DFT-HSE06 predicts that Ag_i in α-Al2O3 [R-3c] has a dNN(Ag–O) at q = -1 of 2.20 Å.